Computed values

When TiTaCu₅Pt (space group Pmm2, orthorhombic) (-3.6% biaxial strain in the (001) plane, other dimensions held) is calculated with r2SCAN, the DOS near EF (about ±0.2 eV) is 0.606 states/eV per atom and the ⟨σ∥⟩ (tension positive) is -16.41 GPa.
When Al4NAs3 (space group Amm2) is calculated with PBEsol, the DOS near EF (about ±0.2 eV) is 0.138 states/eV per atom.
When FeB-type zirconium monogermanide (-2.25% biaxial strain in the (001) plane, other dimensions held) is calculated with WC, the DOS near EF (about ±0.2 eV) is 0.223 states/eV per atom.
We ran PBEsol on CoPtSi (space group P4/nmm, tetragonal) (-0.75% uniaxial strain along [001]) and found that its DOS near EF (about ±0.2 eV) is 0.792 states/eV per atom, its strain energy is 0.466 meV atom⁻¹ and its uniaxial stress σ (positive in tension) is -1.518 GPa.
When Ca₂PdZn₂ (space group Immm, orthorhombic) is calculated with PBEsol, the DOS near EF (about ±0.2 eV) is 0.579 states/eV per atom.
When Nb₃Ni₄ (space group I4/mmm, tetragonal) is calculated with vdW-DF-cx, the DOS near EF (about ±0.2 eV) is 0.701 states/eV per atom.
We ran HSE06 on HoFe₃Au₂ (space group P6/mmm, hexagonal) (on the lattice of HoFe3Cu2) (remark: doubtful: the run may have ended in a false, metastable or unconverged electronic or spin state) and found that its DOS near EF (about ±0.2 eV) is 1.070 states/eV per atom, its spin polarization P close to the Fermi level is -72.42 % and its maximum local spin moment is 3.431 μB.
When Ta₈Pb (space group I4/mmm, tetragonal) is calculated with HSE06, the DOS near EF (about ±0.2 eV) is 0.779 states/eV per atom.
When Zr₂V₂CN₃ (space group Cmmm, orthorhombic) is calculated with PBEsol, the DOS near EF (about ±0.2 eV) is 0.537 states/eV per atom.
We ran LDA on MnFe₂Ge₃ (space group Cmmm, orthorhombic) and found that its DOS near EF (about ±0.2 eV) is 0.693 states/eV per atom, its spin polarization P close to the Fermi level is -49.63 % and its maximum local spin moment is 1.560 μB.
We ran LDA on Ni₅Al₄Ge (space group P4/mmm, tetragonal) and found that its DOS near EF (about ±0.2 eV) is 0.382 states/eV per atom.
We ran PBEsol+SOC on NbRuFeIn (space group F-43m) and found that its DOS near EF (about ±0.2 eV) is 0.280 states/eV per atom and its average band velocity magnitude at EF is 1.934 10⁵ m/s.
When Ni2In-type MnFeGe is calculated with LDA, the DOS near EF (about ±0.2 eV) is 1.178 states/eV per atom, the spin polarization P close to the Fermi level is -19.13 % and the maximum local spin moment is 2.420 μB.
When Y₃PdZn₂ (space group P4/mmm, tetragonal) (+2.4% uniaxial strain along [001], other dimensions held) is calculated with TM, the DOS near EF (about ±0.2 eV) is 0.735 states/eV per atom.
When Mg2RhIn (space group Cmcm) (+2.4% shear strain between [001] and [010]) is calculated with PBEsol, the DOS near EF (about ±0.2 eV) is 0.431 states/eV per atom, the strain energy is 1.388 meV atom⁻¹ and the tangential stress is 1.007 GPa.
When NbRu2Cu (space group P4/mmm) is calculated with LAK, the DOS near EF (about ±0.2 eV) is 0.874 states/eV per atom and the average band velocity magnitude at EF is 3.628 10⁵ m/s.
We ran LDA on Co₅Al₄Pb (space group P4/mmm, tetragonal) and found that its DOS near EF (about ±0.2 eV) is 0.550 states/eV per atom and its maximum local spin moment is 0.000 μB.
When Cd3Zn2Se3Te2 (space group R3m) (at 1 GPa) is calculated with r2SCAN, the DOS near EF (about ±0.2 eV) is 0.215 states/eV per atom.
We ran r2SCAN on ordered Zr₀.₈Ti₀.₂Mg (space group P4/mmm, tetragonal) (+2% biaxial strain in the (001) plane) and found that its DOS near EF (about ±0.2 eV) is 0.623 states/eV per atom, its strain energy is 3.173 meV atom⁻¹ and its ⟨σ∥⟩ (tension positive) is 1.250 GPa.
We ran PBEsol on MgCo₂ (space group Fd-3m, cubic) (spins parallel) (remark: doubtful) and found that its DOS near EF (about ±0.2 eV) is 1.248 states/eV per atom.
We ran MS-PBEl on Mg2NiAl (space group P63/mmc) (+1.5% uniaxial strain along [1-100], other dimensions held) and found that its DOS near EF (about ±0.2 eV) is 0.351 states/eV per atom.
We ran LDA on MgCd₂Sn₂Te₅ (space group R-3m, rhombohedral) and found that its DOS near EF (about ±0.2 eV) is 0.173 states/eV per atom.
When VMn2Ge (space group P4/mmm) (+1.2% biaxial strain in the (100) plane) is calculated with LDA, the DOS near EF (about ±0.2 eV) is 0.863 states/eV per atom, the average band velocity magnitude at EF is 2.247 10⁵ m/s, the spin polarization P close to the Fermi level is -54.35 % and the maximum local spin moment is 0.566 μB.
When Pt₂Au₃ (space group R-3m, rhombohedral) (at 8 GPa) is calculated with rMS-RPBEl, the DOS near EF (about ±0.2 eV) is 0.432 states/eV per atom.